compound & space group & case & theory & formation energy [eV] \\
\hline
Ta2VO6 & P-31m & neutral H interstitial, 27-atom cell, from the pure elements & r2SCAN & 0.90 \\